Calculations on the conversion of Al(CH₃)* + H* to Al* + CH₄* over Al₃Ti(110) with Al termination with r2SCAN+rVV10//rev-vdW-DF2 (remark: this method puts whole depositions too far uphill) yield an energy change of the surface reaction, each species adsorbed on its own of 0.12 eV.
With r2SCAN+rVV10, we obtain for the reaction MoO2Cl2 → MoO2Cl* + Cl* at a full inhibitor layer of 1-hexyne (bound by BuCCH → C6H9* + ½ H2; 5.9 per nm²) on clean Mo(110) (1.54 nm² supercell) (remark: not checked against measurements; the inhibitors move aside, over an unknown barrier) a ΔEr for forming the adsorbed products from the non-interacting reactants of -0.23 eV.
With rev-vdW-DF2, we obtain for the reaction Ru(cyclo[C(CHCH3)CHCHCHCHCH])(chd)* → Ru(chd)* + cyclo[C(CHCH3)CHCHCHCHCH]* on Ru(10-11) (chd: 1,3-cyclohexadiene) (remark: this method puts whole depositions too far uphill) an energy change of the surface reaction, each species adsorbed on its own of -0.33 eV.
With r2SCAN+rVV10, we obtain for the reaction O-HfCl3* + O → O-HfOCl2* + Cl (ligand's substitution by a radical; following O-H* + HfCl4 → O-HfCl3* + HCl; the grafted Hf is bonded to one O and one OH of the surface) on α-cristobalite SiO2(101) with 4.9 single silanols per nm² (1.63 nm² cell) (remark: not checked against measurements) a ΔE_rxn from the separated reactants to the separated products of 0.12 eV.